crystal  space group  system  theory  remark  log10 of the vacancies per host atom needed to trap half of the He (100 °C)  log10 of the vacancies per host atom needed to trap half of the He (400 °C)  log10 of the vacancies per host atom needed to trap half of the He (800 °C)
titanium trialuminide  I4/mmm  He bound to the Ti vacancy  DFT-r2SCAN  not checked against measurements  -34.9  -19.6  -12.5